Simulation summary

LAK on r²SCAN geometries predicts that a Zn atom (bonded to 3 O and 1 H; to 4 O without the defect; 1.88 Å from the defect) at an O vacancy holding one H (charge +1; as H on metal; the missing O was bonded to 2 In and 2 Zn; nearest metals In at 2.0 Å, Zn at 2.2 Å, Zn at 2.2 Å, In at 2.6 Å and Zn at 3.2 Å) in amorphous InGaZnO₄ (a-InGaZnO₄) (remark: such values missed their lab check; a learned potential made the glass) has a quadrupole coupling C_Q of ⁶⁷Zn of 32.3 MHz.